First-principles data

Crystal & Case & Theory & Electronic energy difference (triplet minus singlet) [eV] \\
\hline
gaseous Pd(OH)(dmap) & name: (1-dimethylamino-2-propoxo)(hydroxo)palladium & B2GP-PLYP-D3(BJ)//ωB97X-D3(BJ) & 0.54 \\